Computed values

When Ca2Rh3Co2B4 [#69] is calculated with HSE, the density of states within about 0.4 eV of the Fermi energy is 0.235 states/eV per atom. We ran MACE-MPA-0 (machine-learned potential) on MoSi5Ge6 [P3m1] and found that its elastic tensor component C11 is 117.3 GPa, its elastic tensor component C12 is 50.06 GPa, its elastic tensor component C13 is 46.60 GPa, its elastic tensor component C33 is 133.4 GPa and its elastic tensor component C44 is -54.73 GPa. We ran GGA-PBEsol on PdSi2 [#225] and found that its density of states within about 0.2 eV of the Fermi energy is 0.304 states/eV per atom, its Fermi velocity averaged over the Fermi surface is 7.797 10⁵ m/s, its elastic tensor component C11 is 138.5 GPa, its elastic tensor component C12 is 140.9 GPa and its elastic tensor component C44 is 23.35 GPa. When Si5C4Ge [I-4] is calculated with GGA-PBEsol, the mean atomic volume is 12.0 Å^3/atom. When Mg6PtGa2 [#189] is calculated with GGA-PBEsol, the minimum optical phonon frequency ω_min at the Γ point (imaginary modes negative) is 59.96 cm⁻¹. We ran TASK on In6P4SbAs [Cm] and found that its direction-averaged hole mass mh (harmonic mean) is 0.166 m0. We ran HSE on ZrV [#129] and found that its density of states within about 0.2 eV of the Fermi energy is 0.667 states/eV per atom and its Fermi velocity averaged over the Fermi surface is 3.845 10⁵ m/s. We ran PET-OMat-S (machine-learned potential) on HfTa2WO10 [#99] (remark: without LO-TO splitting) and found that its ω_max(Γ) is 992 cm⁻¹.